| crystal | symmetry | system | functional | remark | result |
|---|---|---|---|---|---|
| titanium (Ti) | P6/mmm | - | PBE | - | DOS near E_F (about ±0.2 eV) 0.920 states/eV per atom; average electron speed at the Fermi level 2.152 10⁵ m/s |
| BaLaAl2Ge2 | Pmm2 | - | LDA | - | DOS near E_F (about ±0.2 eV) 0.425 states/eV per atom |
| HfNbO4 | P-4m2 | - | PW91 | - | DOS near E_F (about ±0.2 eV) 0.661 states/eV per atom |
| PtNiCu2Al4 | Pmmm | biaxially strained by -1% in the (001) plane | PBE | - | DOS near E_F (about ±0.2 eV) 0.244 states/eV per atom; strain energy per atom 1.333 meV/atom; average in-plane normal stress (+ tensile, − compressive) -1.548 GPa |
| Ba2TiRuO6 | Pmm2 | - | revTPSS | - | DOS near E_F (about ±0.2 eV) 0.341 states/eV per atom; spin polarization near E_F 18.02 %; maximum site-projected spin moment 0.502 μB |
| rock-salt yttrium arsenide | - | - | PW91 | - | DOS near E_F (about ±0.2 eV) 0.109 states/eV per atom |
| B1 hafnium carbide | - | -1% [001] uniaxial strain | PBEsol | - | DOS near E_F (about ±0.2 eV) 0.143 states/eV per atom; strain energy per atom 2.160 meV/atom; uniaxial normal stress (compression negative) -5.665 GPa |
| Li2VInO4 | P2/m | - | PBE | - | DOS near E_F (about ±0.2 eV) 0.349 states/eV per atom; spin polarization near E_F 100 %; maximum site-projected spin moment 1.815 μB |
| delta-AuSn | P6_3/mmc | +1% [11-20] uniaxial strain | r2SCAN | - | DOS near E_F (about ±0.2 eV) 0.313 states/eV per atom; average electron speed at the Fermi level 11.81 10⁵ m/s; strain energy per atom 0.055 meV/atom; uniaxial normal stress (compression negative) 0.256 GPa |
| CrFeB8 | P2/m | -1.5% [100] uniaxial strain | PBE | doubtful | DOS near E_F (about ±0.2 eV) 0.164 states/eV per atom |
| Y3TiO6 | P-62m | +1.5% biaxial strain in the (0001) plane | LDA | - | DOS near E_F (about ±0.2 eV) 0.456 states/eV per atom; spin polarization near E_F 63.73 %; maximum site-projected spin moment 0.633 μB |
| zirconium monoarsenide (ZrAs) | F-43m | - | PBEsol | - | DOS near E_F (about ±0.2 eV) 0.686 states/eV per atom; average electron speed at the Fermi level 4.374 10⁵ m/s; ΔE relative to P63/mmc 820.8 meV/atom |